DFT results

BEEF-vdW run on Ti8Zn intermetallic in I4/mmm, (001)-oriented surface, 3.9 Å slab finished: computed band gap = 0.0 eV
HSE06 hybrid DFT run on ScAgTe2 (scandium silver telluride) in P-42_1m, (001)-oriented surface, 4.6 Å slab finished: computed band gap = 2.4 eV